Task: estimate the PET-OMAD-S (machine-learned potential) result for half-Heusler LiAlGe.
Answer: longitudinal speed of sound in a polycrystal 5.924 km/s, transverse speed of sound in a polycrystal 3.623 km/s and elastic Debye temperature 457.8 K

Q: What does EAM (force field) give for CuAl3 (space group Pmmn)?
A: The volume is 15.6 Å³ per atom.

Q: What does HISS+SOC give for Cd2Si2PSb2As (space group C2)?
A: The calculated band gap is 1.18 eV.

Q: What does SevenNet-l3i5 (machine-learned potential) give for HfCuNiAl (space group F-43m) (remark: without LO-TO splitting)?
A: The highest zone-center phonon is 233 cm⁻¹.

Q: What does DFT (PBEsol) give for tetragonal WCuIrRh (space group I-4m2)?
A: The formation energy is -0.17 eV per atom.

Q: What does hybrid DFT (HSE06) give for trigonal In4Al2AsBi5 (space group P3m1)?
A: The volume is 34.5 Å³ per atom.

Q: What does rMS-RPBEl give for Hf2NiAl3 (space group R-3m)?
A: The volume is 16.2 Å³ per atom.

Q: What does DFT (PBEsol) give for cubic RuPt3 (space group Pm-3m)?
A: The phonon-limited resistivity at 300 K is 9.5 μΩ cm.